Simulation summary

Formula & Case & Functional & Remark & Result \\
\hline
dissociation of adsorbed CH3C into CH2C* and H* on Si-terminated t-WSi2(112) (tetragonal) & - & rev-vdW-DF2 & - & C–H distance in the transition state, breaking bond 1.65 Å; absolute value of the transition-state imaginary frequency, frozen slab 1146 cm-1; transition-state net Bader charge of the adsorbate -1.78 e; zero-point energy contribution to the forward activation barrier -0.18 eV \\
reaction Mo(C6H6)2* + O* → Mo(cyclo[CCHCHCHCHCH])(C6H6)* + OH* on Mo(110) precovered with 9.1 O per nm² & supercell area of 1.75 nm² & rev-vdW-DF2 & the barrier may be far too high, as the path may not begin at the reactant's lowest pose & C–H distance in the transition state, breaking bond 1.48 Å; H···O distance in the TS geometry (bond making) 1.25 Å; absolute value of the transition-state imaginary frequency, frozen slab 1427 cm-1; transition-state net Bader charge of the adsorbate -0.78 e; zero-point energy contribution to the forward activation barrier -0.11 eV \\
reaction Ru(C2H5)Cp(CO)2* + O* → Ru(C2H4)Cp(CO)2* + OH* on Ru(10-15) precovered with 5.9 O per nm² & supercell area of 1.69 nm² & rev-vdW-DF2 & the layer rearranges into a higher form than its reference, and a lower one may exist; the search may have missed a lower arrangement of the layer & C–H distance in the transition state, breaking bond 1.39 Å; H···O distance in the TS geometry (bond making) 1.25 Å; absolute value of the transition-state imaginary frequency, frozen slab 1627 cm-1; transition-state net Bader charge of the adsorbate -1.51 e; zero-point energy contribution to the forward activation barrier -0.23 eV \\
dissociation of adsorbed CH3N(CH3)CH2CHN(CH3)CH3 into adsorbed CH3N(CH3)CHCHN(CH3)CH3 and an adsorbed H atom on Ni-terminated δ-Ni2Si(100) (axes b < a < c) & - & rev-vdW-DF2 & - & C–H distance in the transition state, breaking bond 1.49 Å; absolute value of the transition-state imaginary frequency, frozen slab 895 cm-1; transition-state net Bader charge of the adsorbate 0.02 e; zero-point energy contribution to the forward activation barrier -0.20 eV \\
CH4* → CH3* + H* on Ir(111) precovered with 5.8 CH3C/nm² & supercell area of 1.03 nm² & rev-vdW-DF2 & - & C–H distance in the transition state, breaking bond 1.47 Å; absolute value of the transition-state imaginary frequency, frozen slab 953 cm-1; transition-state net Bader charge of the adsorbate -0.01 e; zero-point energy contribution to the forward activation barrier -0.12 eV \\
the reaction Ni(iPr-amd)2* → Ni(CH3CH(CH3)NC(CH2)NCH(CH3)CH3)(iPr-amd)* + H* on Ni/Si-terminated NiSi(111) & iPr-amd: N,N'-diisopropylacetamidinate & rev-vdW-DF2 & - & C–H distance in the transition state, breaking bond 1.77 Å; absolute value of the transition-state imaginary frequency, frozen slab 784 cm-1; transition-state net Bader charge of the adsorbate -2.09 e; zero-point energy contribution to the forward activation barrier -0.14 eV \\
the reaction CH2C* → CHC* + H* on W(110) & - & rev-vdW-DF2 & - & C–H distance in the transition state, breaking bond 1.24 Å; absolute value of the transition-state imaginary frequency, frozen slab 177 cm-1; transition-state net Bader charge of the adsorbate -1.32 e; zero-point energy contribution to the forward activation barrier -0.06 eV \\
HCHO* -> HCO* + H* on RhSi(011) with the MnP structure, Si-terminated, in the b < a < c setting & - & rev-vdW-DF2 & - & C–H distance in the transition state, breaking bond 1.59 Å; absolute value of the transition-state imaginary frequency, frozen slab 917 cm-1; transition-state net Bader charge of the adsorbate -1.12 e; zero-point energy contribution to the forward activation barrier -0.13 eV \\
*CH3CH2CH3 → *CH3CHCH3 + *H on C54-TiSi2(111) (Si-terminated) & - & rev-vdW-DF2 & - & C–H distance in the transition state, breaking bond 1.84 Å; absolute value of the transition-state imaginary frequency, frozen slab 250 cm-1; transition-state net Bader charge of the adsorbate -0.58 e; zero-point energy contribution to the forward activation barrier -0.16 eV \\
CHCHCCHCH(a) → CHCHCCHC(a) + H(a) on the Ni(111) facet & - & rev-vdW-DF2 & - & C–H distance in the transition state, breaking bond 1.79 Å; absolute value of the transition-state imaginary frequency, frozen slab 703 cm-1; transition-state net Bader charge of the adsorbate -1.04 e; zero-point energy contribution to the forward activation barrier -0.13 eV \\
CH2CCHCH* + O* -> CHCHCCH* + OH* on Rh (111) & - & rev-vdW-DF2 & - & C–H distance in the transition state, breaking bond 1.45 Å; H···O distance in the TS geometry (bond making) 1.31 Å; absolute value of the transition-state imaginary frequency, frozen slab 1660 cm-1; transition-state net Bader charge of the adsorbate -1.05 e; zero-point energy contribution to the forward activation barrier -0.16 eV \\
dissociation of adsorbed CH3CH2C into CH3CHC* and H* on Si-terminated t-MoSi2(112) (tetragonal) & - & rev-vdW-DF2 & - & C–H distance in the transition state, breaking bond 1.57 Å; absolute value of the transition-state imaginary frequency, frozen slab 1181 cm-1; transition-state net Bader charge of the adsorbate -1.74 e; zero-point energy contribution to the forward activation barrier -0.18 eV \\
loss of one H atom from adsorbed CH3CCHCCH to the Al/Ir-terminated IrAl(110) surface, leaving CH2CCHCCH* and H* & - & rev-vdW-DF2 & - & C–H distance in the transition state, breaking bond 1.52 Å; absolute value of the transition-state imaginary frequency, frozen slab 808 cm-1; transition-state net Bader charge of the adsorbate -1.27 e; zero-point energy contribution to the forward activation barrier -0.12 eV \\
elementary step CH2* → CH* + H* on the Ru/Si-terminated (110) surface of RuSi in the CsCl structure type & - & rev-vdW-DF2 & - & C–H distance in the transition state, breaking bond 1.60 Å; absolute value of the transition-state imaginary frequency, frozen slab 761 cm-1; transition-state net Bader charge of the adsorbate -1.02 e; zero-point energy contribution to the forward activation barrier -0.08 eV \\
CH3C(CH)NC(CH3)NC(CH2)CH2* + O* -> CH3C(C)NC(CH3)NC(CH2)CH2* + OH* on Cu (111) & - & rev-vdW-DF2 & - & C–H distance in the transition state, breaking bond 1.46 Å; H···O distance in the TS geometry (bond making) 1.25 Å; absolute value of the transition-state imaginary frequency, frozen slab 1630 cm-1; transition-state net Bader charge of the adsorbate -1.77 e; zero-point energy contribution to the forward activation barrier -0.17 eV \\
reaction Ni(CH2CHCH2)(Cp)* → Ni(CH2CHCH)(Cp)* + H* on Al/Ni-terminated NiAl(110) precovered with 2.1 CH2CHCH2 per nm² & supercell area of 0.94 nm² & rev-vdW-DF2 & - & C–H distance in the transition state, breaking bond 1.71 Å; absolute value of the transition-state imaginary frequency, frozen slab 683 cm-1; transition-state net Bader charge of the adsorbate -0.56 e; zero-point energy contribution to the forward activation barrier -0.19 eV \\